Computed values

Q: What does r2SCAN give for monoclinic InBiO4 (space group P2/c) (ε_biax = +3% in the (001) plane, all other strains zero)?
A: The elastic strain energy is 22.24 meV per atom and the direction-averaged in-plane stress σ_ip (positive for tension) is 8.416 GPa.

Q: What does rVV10 give for Ti3S3Se2Te (space group R3) (at 2 GPa)?
A: The lowest zone-center optical phonon frequency (negative if imaginary) is 100.2 cm^-1.

Q: What does optPBE-vdW give for orthorhombic RhNiAl2 (space group Cmmm)?
A: The volume per atom is 13.0 Å3/atom.

Task: estimate the r2SCAN result for monoclinic In2C3N6 (space group C2/m) (-1.5% uniaxial deformation along [100]).
Answer: lowest zone-center optical phonon frequency (negative if imaginary) 91.78 cm^-1

Task: estimate the PBEsol result for tetragonal CdMgS2 (space group P4/mmm).
Answer: volume per atom 18.8 Å3/atom

Q: What does PET-MAD-S 1.6 (machine-learned potential) give for tetragonal Mg4La (space group I4/m)?
A: The volume per atom is 26.2 Å3/atom.

Task: estimate the LDA result for trigonal Ba3OS2 (space group P-3m1) ([1-100] axis strained by +2.4%, remaining dimensions unchanged).
Answer: theoretical band gap 1.83 eV

Task: estimate the SevenNet-l3i5 (machine-learned potential) result for tetragonal ZrTa3C4 (space group I4/mmm) (remark: without LO-TO splitting).
Answer: highest optical phonon frequency at Γ 629 cm^-1